[r2SCAN] orthorhombic ordered Ta0.25Nb0.75C [No. 65]: G-modulus = 219 GPa, E = 535 GPa
[PBEsol] orthorhombic La11Rh4In9 [No. 65]: G-modulus = 29 GPa, E = 74 GPa
[r2SCAN] monoclinic Ca2Te3O8 [No. 15]: G-modulus = 20 GPa, E = 48 GPa
[r2SCAN] tetragonal LuIr2Si [No. 141]: G-modulus = 66 GPa, E = 177 GPa
[r2SCAN] orthorhombic Nb3GeN [No. 63]: G-modulus = 101 GPa, E = 263 GPa
[LDA] rhombohedral UZrC2 [No. 166]: G-modulus = 118 GPa, E = 302 GPa
[r2SCAN+U] Bi2CuFeO6 [R3]: G-modulus = 57 GPa, E = 148 GPa
[r2SCAN] monoclinic Ca7ZnZr12O32 [No. 8]: G-modulus = 44 GPa, E = 116 GPa